At the DFT-r2SCAN level, a (10-14) slab of rhombohedral YBaS<sub>2</sub> in #166 shows a work function Φ of 1.8 eV.
According to DFT-r2SCAN, monoclinic Co<sub>31</sub>CrSi<sub>15</sub>B in #6 has a ΔH<sub>f</sub> of -0.3 eV/atom.
At the r²SCAN+rVV10 level, NaGeB3 in Amm2 shows a theoretical energy gap of 0.7 eV.
According to DFT-PBEsol, a (01-13) slab of trigonal Sc<sub>2</sub>C in #164 has a surface energy of 1.3 J/m^2.
According to DFT-r2SCAN, monoclinic V<sub>4</sub>Al<sub>2</sub>O<sub>13</sub> in #12 has a D<sub>calc</sub> of 3.63 g/cc, an energy relative to competing phases of 24 meV/atom and a cohesive energy of the solid of 6.00 eV/atom.
At the r²SCAN+rVV10 level, NaCr4Tc(CO)20(C2HNF2)3(CN)F2 in P1 shows an average volume per atom of 13 Å³/atom.
According to the study of adsorption in HSE06 (starting from r²SCAN's structures), a (010) slab of triclinic WCuO<sub>4</sub> (slab: large) has a HSE06 adsorption energy of OH of 2.49 eV.
According to r²SCAN+rVV10, Ba3ScRuAsO4 in P4/nmm has an incompressibility of 94 GPa.
At the r²SCAN+rVV10 level, Li2VS2 in P-3m1 shows an incompressibility of 65 GPa.
At the DFT-r2SCAN level, a (10-10) slab of trigonal Rh<sub>7</sub>La<sub>8</sub> in #164 shows a surface energy of 1.0 J/m^2.
According to r²SCAN+U, monoclinic TaCu<sub>7</sub>LaBa<sub>16</sub>Te<sub>7</sub>O<sub>48</sub> in #10 has an incompressibility of 121 GPa.
According to DFT-r2SCAN, rhombohedral W<sub>3</sub>Na<sub>2</sub>S<sub>4</sub> in #148 has an incompressibility of 58 GPa.